First-principles data

Q: What does r2SCAN+U give for potassium barium manganese oxide (KBaMnO₄) (Pnma)?
A: The bulk over shear modulus is 2.30, the longitudinal sound speed is 4.49 km/s, the transverse sound speed is 2.35 km/s, the mean sound speed is 2.63 km/s, the Debye temperature is 307 K and the minimum lattice thermal conductivity is 0.79 W/(m K).

Task: estimate the r2SCAN+rVV10 result for C14H32I4P2Se2 (P-1).
Answer: bulk over shear modulus 1.96, longitudinal sound speed 2.71 km/s, transverse sound speed 1.50 km/s, mean sound speed 1.67 km/s, Debye temperature 219 K and minimum lattice thermal conductivity 0.62 W/(m K)

Q: What does r2SCAN give for the Ca-Y-Mg compound CaY₃Mg₈ (P3m1) (remark: metallic, and in good metals electrons carry most of the heat)?
A: The bulk over shear modulus is 1.53, the longitudinal sound speed is 5.43 km/s, the transverse sound speed is 3.21 km/s, the mean sound speed is 3.55 km/s, the Debye temperature is 355 K and the minimum lattice thermal conductivity is 0.74 W/(m K).

Q: What does r2SCAN give for Ti3Mn2Si3 (Cmcm) (remark: metallic, and in good metals electrons carry most of the heat)?
A: The bulk over shear modulus is 1.52, the longitudinal sound speed is 6.98 km/s, the transverse sound speed is 4.13 km/s, the mean sound speed is 4.58 km/s, the Debye temperature is 560 K and the minimum lattice thermal conductivity is 1.4 W/(m K).

Q: What does r2SCAN give for CaMgSn6 (P4/mmm) (remark: metallic, and in good metals electrons carry most of the heat)?
A: The bulk over shear modulus is 3.56, the longitudinal sound speed is 3.32 km/s, the transverse sound speed is 1.50 km/s, the mean sound speed is 1.69 km/s, the Debye temperature is 170 K and the minimum lattice thermal conductivity is 0.40 W/(m K).

Task: estimate the r2SCAN result for the Ba-Au-In compound BaAu₄In (C2/m) (remark: metallic, and in good metals electrons carry most of the heat).
Answer: bulk over shear modulus 5.75, longitudinal sound speed 2.75 km/s, transverse sound speed 1.03 km/s, mean sound speed 1.17 km/s, Debye temperature 121 K and minimum lattice thermal conductivity 0.32 W/(m K)

Q: What does r2SCAN+rVV10 give for C₁₆H₁₀AuN₆NaS₆ (P2₁/c)?
A: The bulk over shear modulus is 2.87, the longitudinal sound speed is 3.07 km/s, the transverse sound speed is 1.50 km/s, the mean sound speed is 1.68 km/s, the Debye temperature is 212 K and the minimum lattice thermal conductivity is 0.60 W/(m K).

Q: What does r2SCAN+rVV10 give for barium diselenide (C2/c)?
A: The bulk over shear modulus is 2.72, the longitudinal sound speed is 3.26 km/s, the transverse sound speed is 1.62 km/s, the mean sound speed is 1.82 km/s, the Debye temperature is 169 K and the minimum lattice thermal conductivity is 0.35 W/(m K).

Task: estimate the r2SCAN result for Fe4Rh3 (I4/mmm) (remark: metallic, and in good metals electrons carry most of the heat).
Answer: bulk over shear modulus 2.28, longitudinal sound speed 5.79 km/s, transverse sound speed 3.05 km/s, mean sound speed 3.41 km/s, Debye temperature 430 K and minimum lattice thermal conductivity 1.2 W/(m K)

Q: What does r2SCAN give for lanthanum platinum germanide (La₃Pt₂Ge₄) (C2/m) (remark: metallic, and in good metals electrons carry most of the heat)?
A: The bulk over shear modulus is 2.03, the longitudinal sound speed is 4.18 km/s, the transverse sound speed is 2.28 km/s, the mean sound speed is 2.54 km/s, the Debye temperature is 265 K and the minimum lattice thermal conductivity is 0.60 W/(m K).

Task: estimate the r2SCAN result for strontium nickel copper germanide (Sr₂NiCuGe₄) (Amm2) (remark: metallic, and in good metals electrons carry most of the heat).
Answer: bulk over shear modulus 1.71, longitudinal sound speed 4.60 km/s, transverse sound speed 2.64 km/s, mean sound speed 2.93 km/s, Debye temperature 320 K and minimum lattice thermal conductivity 0.74 W/(m K)

Task: estimate the r2SCAN result for the Sc-Mg-Ga compound Sc₃Mg₂Ga₄ (C2/m) (remark: metallic, and in good metals electrons carry most of the heat).
Answer: bulk over shear modulus 1.51, longitudinal sound speed 5.47 km/s, transverse sound speed 3.24 km/s, mean sound speed 3.59 km/s, Debye temperature 401 K and minimum lattice thermal conductivity 0.94 W/(m K)

Q: What does r2SCAN+rVV10 give for BaLa3Te4 (Cmmm) (remark: metallic, and in good metals electrons carry most of the heat)?
A: The bulk over shear modulus is 2.02, the longitudinal sound speed is 3.74 km/s, the transverse sound speed is 2.04 km/s, the mean sound speed is 2.28 km/s, the Debye temperature is 206 K and the minimum lattice thermal conductivity is 0.40 W/(m K).

Task: estimate the r2SCAN result for Ti3MoB4 (Pm) (remark: metallic, and in good metals electrons carry most of the heat).
Answer: bulk over shear modulus 1.19, longitudinal sound speed 9.57 km/s, transverse sound speed 6.03 km/s, mean sound speed 6.64 km/s, Debye temperature 905 K and minimum lattice thermal conductivity 2.5 W/(m K)

Task: estimate the r2SCAN result for the Y-Ga-Al compound Y₃Ga₄Al₂ (C2/m) (remark: metallic, and in good metals electrons carry most of the heat).
Answer: bulk over shear modulus 1.31, longitudinal sound speed 5.50 km/s, transverse sound speed 3.38 km/s, mean sound speed 3.73 km/s, Debye temperature 401 K and minimum lattice thermal conductivity 0.89 W/(m K)

Q: What does r2SCAN give for HZO (I4₁md)?
A: The bulk over shear modulus is 2.89, the longitudinal sound speed is 5.87 km/s, the transverse sound speed is 2.86 km/s, the mean sound speed is 3.21 km/s, the Debye temperature is 427 K and the minimum lattice thermal conductivity is 1.3 W/(m K).

Task: estimate the r2SCAN result for the Sc-Pt-Ag-In compound Sc₄PtAg₂In (R-3m) (remark: metallic, and in good metals electrons carry most of the heat).
Answer: bulk over shear modulus 2.69, longitudinal sound speed 4.42 km/s, transverse sound speed 2.20 km/s, mean sound speed 2.47 km/s, Debye temperature 272 K and minimum lattice thermal conductivity 0.67 W/(m K)

Q: What does r2SCAN give for the Cu-Ga-Al compound Cu₉Ga₂Al (P4/mmm) (remark: metallic, and in good metals electrons carry most of the heat)?
A: The bulk over shear modulus is 3.29, the longitudinal sound speed is 5.00 km/s, the transverse sound speed is 2.33 km/s, the mean sound speed is 2.62 km/s, the Debye temperature is 340 K and the minimum lattice thermal conductivity is 1.0 W/(m K).

Q: What does r2SCAN give for the Ti-Mn-Rh-Al compound TiMnRhAl (I-4m2)?
A: The bulk over shear modulus is 2.33, the longitudinal sound speed is 5.84 km/s, the transverse sound speed is 3.05 km/s, the mean sound speed is 3.42 km/s, the Debye temperature is 419 K and the minimum lattice thermal conductivity is 1.1 W/(m K).

Q: What does r2SCAN give for MgNa₂SiO₄ (Pc)?
A: The bulk over shear modulus is 2.11, the longitudinal sound speed is 6.98 km/s, the transverse sound speed is 3.76 km/s, the mean sound speed is 4.20 km/s, the Debye temperature is 538 K and the minimum lattice thermal conductivity is 1.5 W/(m K).

Task: estimate the r2SCAN+rVV10 result for the Ba-Rh-Cu compound Ba₂RhCu (P6₃/mmc) (remark: metallic, and in good metals electrons carry most of the heat).
Answer: bulk over shear modulus 3.70, longitudinal sound speed 2.42 km/s, transverse sound speed 1.08 km/s, mean sound speed 1.22 km/s, Debye temperature 111 K and minimum lattice thermal conductivity 0.24 W/(m K)

Q: What does r2SCAN+rVV10 give for Hf₂AsSe₂ (R-3m) (remark: metallic, and in good metals electrons carry most of the heat)?
A: The bulk over shear modulus is 1.60, the longitudinal sound speed is 3.24 km/s, the transverse sound speed is 1.89 km/s, the mean sound speed is 2.10 km/s, the Debye temperature is 220 K and the minimum lattice thermal conductivity is 0.49 W/(m K).

Q: What does r2SCAN give for strontium platinum oxide (Sr₂PtO₃) (Immm)?
A: The bulk over shear modulus is 1.77, the longitudinal sound speed is 5.12 km/s, the transverse sound speed is 2.91 km/s, the mean sound speed is 3.23 km/s, the Debye temperature is 388 K and the minimum lattice thermal conductivity is 0.99 W/(m K).

Task: estimate the r2SCAN+rVV10 result for C10H15NO (P21).
Answer: bulk over shear modulus 2.01, longitudinal sound speed 4.06 km/s, transverse sound speed 2.22 km/s, mean sound speed 2.48 km/s, Debye temperature 369 K and minimum lattice thermal conductivity 1.2 W/(m K)